crystal & symmetry & functional & result \\
\hline
TaAc$_{2}$NaO$_{6}$ & P2$_{1}$/c, No. 14 & r²SCAN with spin–orbit coupling & spin splitting of the valence band 0.00 meV; spin-splitting coefficient α$_{VB}$ 0.00 eV Å; CB spin splitting 0.00 meV; k-linear conduction-band spin-splitting coefficient 0.00 eV Å \\
LaCuMgTe3 & P21/m & r²SCAN with spin–orbit coupling & spin splitting of the valence band 0.00 meV; spin-splitting coefficient α$_{VB}$ 0.00 eV Å; CB spin splitting 0.00 meV; k-linear conduction-band spin-splitting coefficient 0.00 eV Å \\
GaF$_{3}$ & Cmcm, No. 63 & r²SCAN with spin–orbit coupling & spin splitting of the valence band 0.00 meV; spin-splitting coefficient α$_{VB}$ 0.00 eV Å; CB spin splitting 0.00 meV; k-linear conduction-band spin-splitting coefficient 0.00 eV Å \\
C$_{6}$H$_{4}$BrHgNO$_{2}$ & C2/c, No. 15 & r²SCAN with spin–orbit coupling & spin splitting of the valence band 0.00 meV; spin-splitting coefficient α$_{VB}$ 0.00 eV Å; CB spin splitting 0.00 meV; k-linear conduction-band spin-splitting coefficient 0.00 eV Å \\
TiZnSiO$_{5}$ & Cc, No. 9 & r²SCAN with spin–orbit coupling & spin splitting of the valence band 0.00 meV; CB spin splitting 0.00 meV \\
ZnMg$_{3}$O$_{4}$ & P4/mmm, No. 123 & r²SCAN with spin–orbit coupling & spin splitting of the valence band 0.00 meV; spin-splitting coefficient α$_{VB}$ 0.00 eV Å; CB spin splitting 0.00 meV; k-linear conduction-band spin-splitting coefficient 0.00 eV Å \\
Cu$_{4}$Y$_{4}$K$_{2}$Se$_{9}$ & C2/m, No. 12 & r²SCAN with spin–orbit coupling & spin splitting of the valence band 0.00 meV; spin-splitting coefficient α$_{VB}$ 0.00 eV Å; CB spin splitting 0.00 meV; k-linear conduction-band spin-splitting coefficient 0.00 eV Å \\
GeH$_{4}$ & P2$_{1}$2$_{1}$2$_{1}$, No. 19 & r²SCAN with spin–orbit coupling & spin splitting of the valence band 0.00 meV; CB spin splitting 0.00 meV \\
C16H14N2OS2 & C2 & r²SCAN with spin–orbit coupling & spin splitting of the valence band 0.00 meV; CB spin splitting 0.00 meV \\
C$_{4}$H$_{6}$N$_{4}$O$_{7}$ & P-1, No. 2 & r²SCAN with spin–orbit coupling & spin splitting of the valence band 0.00 meV; spin-splitting coefficient α$_{VB}$ 0.00 eV Å; CB spin splitting 0.00 meV; k-linear conduction-band spin-splitting coefficient 0.00 eV Å \\
AlLaS$_{3}$ & Pna2$_{1}$, No. 33 & r²SCAN with spin–orbit coupling & spin splitting of the valence band 6 meV; CB spin splitting 3 meV \\
CsCN$_{7}$ & P2$_{1}$2$_{1}$2$_{1}$, No. 19 & r²SCAN with spin–orbit coupling & spin splitting of the valence band 0.00 meV; CB spin splitting 0.00 meV \\
Na4ThSe4 & C2/m & r²SCAN with spin–orbit coupling & spin splitting of the valence band 0.00 meV; spin-splitting coefficient α$_{VB}$ 0.00 eV Å; CB spin splitting 0.00 meV; k-linear conduction-band spin-splitting coefficient 0.00 eV Å \\
Tl$_{2}$CaSe$_{2}$O$_{6}$ & C2/m, No. 12 & r²SCAN with spin–orbit coupling & spin splitting of the valence band 0.00 meV; spin-splitting coefficient α$_{VB}$ 0.00 eV Å; CB spin splitting 0.00 meV; k-linear conduction-band spin-splitting coefficient 0.00 eV Å \\
hexagonal LiKSO$_{4}$ & - & r²SCAN with spin–orbit coupling & spin splitting of the valence band 12 meV; CB spin splitting 0.00 meV \\
AlGaFr$_{2}$Se$_{4}$ & C2, No. 5 & r²SCAN with spin–orbit coupling & spin splitting of the valence band 0.00 meV; CB spin splitting 0.00 meV \\
K3CaMg2F9 & P-3m1 & r²SCAN with spin–orbit coupling & spin splitting of the valence band 0.00 meV; spin-splitting coefficient α$_{VB}$ 0.00 eV Å; CB spin splitting 0.00 meV; k-linear conduction-band spin-splitting coefficient 0.00 eV Å \\
HgLi$_{2}$GeF$_{8}$ & C2/m, No. 12 & r²SCAN with spin–orbit coupling & spin splitting of the valence band 0.00 meV; spin-splitting coefficient α$_{VB}$ 0.00 eV Å; CB spin splitting 0.00 meV; k-linear conduction-band spin-splitting coefficient 0.00 eV Å \\
InSbS & C2/m, No. 12 & r²SCAN with spin–orbit coupling & spin splitting of the valence band 0.00 meV; spin-splitting coefficient α$_{VB}$ 0.00 eV Å; CB spin splitting 0.00 meV; k-linear conduction-band spin-splitting coefficient 0.00 eV Å \\
TiLiCsS$_{3}$ & Cmcm, No. 63 & r²SCAN with spin–orbit coupling & spin splitting of the valence band 0.00 meV; spin-splitting coefficient α$_{VB}$ 0.00 eV Å; CB spin splitting 0.00 meV; k-linear conduction-band spin-splitting coefficient 0.00 eV Å \\
Al$_{2}$SrP$_{2}$ & P6$_{3}$/mmc, No. 194 & r²SCAN with spin–orbit coupling & spin splitting of the valence band 0.00 meV; spin-splitting coefficient α$_{VB}$ 0.00 eV Å; CB spin splitting 0.00 meV; k-linear conduction-band spin-splitting coefficient 0.00 eV Å \\
AcGaF6 & R-3m & r²SCAN with spin–orbit coupling & spin splitting of the valence band 0.00 meV; spin-splitting coefficient α$_{VB}$ 0.00 eV Å; CB spin splitting 0.00 meV; k-linear conduction-band spin-splitting coefficient 0.00 eV Å \\
NbYSrBaO$_{6}$ & P222, No. 16 & r²SCAN with spin–orbit coupling & spin splitting of the valence band 0.00 meV; CB spin splitting 0.00 meV \\
Ga$_{3}$O$_{3}$N & P1, No. 1 & r²SCAN with spin–orbit coupling & spin splitting of the valence band 0.00 meV; CB spin splitting 0.00 meV \\
Sc$_{2}$AgLiSe$_{4}$ & P2/m, No. 10 & r²SCAN with spin–orbit coupling & spin splitting of the valence band 0.00 meV; spin-splitting coefficient α$_{VB}$ 0.00 eV Å; CB spin splitting 0.00 meV; k-linear conduction-band spin-splitting coefficient 0.00 eV Å \\
Li$_{3}$NaCs$_{2}$As$_{2}$ & Pm, No. 6 & r²SCAN with spin–orbit coupling & spin splitting of the valence band 0.00 meV; spin-splitting coefficient α$_{VB}$ 0.11 eV Å; CB spin splitting 0.00 meV \\
YRbTe$_{4}$ & P4/nbm, No. 125 & r²SCAN with spin–orbit coupling & spin splitting of the valence band 0.00 meV; spin-splitting coefficient α$_{VB}$ 0.00 eV Å; CB spin splitting 0.00 meV; k-linear conduction-band spin-splitting coefficient 0.00 eV Å \\
Cs5NbS4F2 & Amm2 & r²SCAN with spin–orbit coupling & spin splitting of the valence band 0.00 meV; CB spin splitting 1 meV \\
RaNH & I4mm, No. 107 & r²SCAN with spin–orbit coupling & spin splitting of the valence band 0.00 meV; CB spin splitting 2 meV; k-linear conduction-band spin-splitting coefficient 0.16 eV Å \\
ZrGeTeSe$_{3}$ & Cmc2$_{1}$, No. 36 & r²SCAN with spin–orbit coupling & spin splitting of the valence band 5 meV; spin-splitting coefficient α$_{VB}$ 0.18 eV Å; CB spin splitting 0.00 meV \\
AlYSe$_{3}$ & Cmc2$_{1}$, No. 36 & r²SCAN with spin–orbit coupling & spin splitting of the valence band 0.00 meV; spin-splitting coefficient α$_{VB}$ 0.07 eV Å; CB spin splitting 0.00 meV; k-linear conduction-band spin-splitting coefficient 0.07 eV Å \\
Ru2AsP3 & Pm & r²SCAN with spin–orbit coupling & spin splitting of the valence band 38 meV; CB spin splitting 13 meV \\